DFT results

(2×1)-reconstructed Si(100) surface with each dimer capped by one NH2 and one H and all NH2 on the same side of the row, band of the bend of NH bonded to Hf and Si (mixed with the wag of NH2 bonded to Si; the lower in wavenumber of 2 such; one mode per cell) at the reacting site after the step N-H* + HfCl4 → N-HfCl3* + HCl, slab model with a cell area of 1.2 nm²
functional: r2SCAN+rVV10
remark: the product may have lower forms
harmonic wavenumber: 447 cm-1